Calculated properties

At the r²SCAN level, the neutral O vacancy (site 1 of 3) in ZrSrGeO5 in No. 15 (relative to the pure elements, supercell of 32 atoms) shows an E_f of 7.24 eV.